Simulation summary

NaAlP2Se3S3 (P1, No. 1) by r2SCAN+D3(BJ) => formation enthalpy -0.7 eV/atom
In2GaBP4 (Pmm2) by r2SCAN-L (remark: doubtful: it includes the strain energy of another functional's geometry) => formation enthalpy -0.2 eV/atom
BaHfP2O8 (P-3m1) by HSE => formation enthalpy -3.0 eV/atom
Pb4CdSnS6 (P-3m1, No. 164) by N12 => formation enthalpy -0.4 eV/atom
Ca4HgO5 (I4/m, No. 87) by mBEEF => formation enthalpy -2.6 eV/atom
Sr2Au3Ge (R-3m, No. 166) by rev-vdW-DF2 => formation enthalpy -0.6 eV/atom
Ti3Pd2 (I4/mmm, No. 139) by r²SCAN => formation enthalpy -0.4 eV/atom
LiScCuAl (F-43m, No. 216) by RPA@r2SCAN => formation enthalpy -0.4 eV/atom
Y3NiGa3Si2 (P-62m) by r²SCAN => formation enthalpy -0.7 eV/atom
Y6Pd2Li3Ag (I4mm, No. 107) by r²SCAN => formation enthalpy -0.3 eV/atom
Mg3Pd2Cu (P4/mmm, No. 123) by GGA-PBEsol => formation enthalpy -0.5 eV/atom
Zr2TiNbGe2 (P-4m2, No. 115) by LAK (remark: doubtful: it includes the strain energy of another functional's geometry) => formation enthalpy -0.7 eV/atom
Ba2H2Br3Cl (Pm, No. 6) by r²SCAN => formation enthalpy -2.0 eV/atom
Si4Ge2SnC (Cm, No. 8) by r²SCAN => formation enthalpy 0.4 eV/atom
Y6CN2O3 (C2/m) by GGA-PBEsol => formation enthalpy -2.3 eV/atom
Sc3AlC (Cmmm, No. 65) by GGA-PBEsol => formation enthalpy -0.6 eV/atom
BaSrLaRuO6 (R3, No. 146) by MACE-MPA-0 (machine-learned potential) (remark: not the ground state) => formation enthalpy -2.5 eV/atom
Cs3Br2Cl (Cmcm, No. 63) by AM05 (remark: doubtful: it includes the strain energy of another functional's geometry) => formation enthalpy -1.8 eV/atom
Ga2SiS (I-42d, No. 122) by HSE => formation enthalpy -0.3 eV/atom
NaCa2InCl6 (R3, No. 146) by GGA-PBEsol => formation enthalpy -2.0 eV/atom
BaZnGa3 (I-4m2) by HSE => formation enthalpy -0.4 eV/atom
MoGaO4 (Cmmm, No. 65) by r²SCAN => formation enthalpy -2.0 eV/atom
AgSb3 (R-3m, No. 166) by r²SCAN => formation enthalpy 0.1 eV/atom
Fe3PbSn2 (P6/mmm) by WC (remark: not the ground state) => formation enthalpy 0.2 eV/atom
BaCaSn3O8 (Cm, No. 8) by LDA (remark: doubtful: it includes the strain energy of another functional's geometry) => formation enthalpy -2.5 eV/atom
YHfZn4 (P4/mmm) by GGA-PBEsol => formation enthalpy -0.2 eV/atom
Si2STe3 (Cm) by r2SCAN+D3(BJ) => formation enthalpy -0.2 eV/atom
AgInSTe (I212121, No. 24) by r²SCAN => formation enthalpy -0.4 eV/atom
CaScLi2Ga2 (P-3m1, No. 164) by HSE => formation enthalpy -0.4 eV/atom
Cu6Si2N (Fm-3m) by HSE (remark: doubtful: it includes the strain energy of another functional's geometry) => formation enthalpy 0.4 eV/atom
HfRhAu2 (P4/mmm, No. 123) by PET-OMat-S (machine-learned potential) => formation enthalpy -0.5 eV/atom
Hg5SeTe4 (R3m, No. 160) by r2SCAN+rVV10 => formation enthalpy -0.2 eV/atom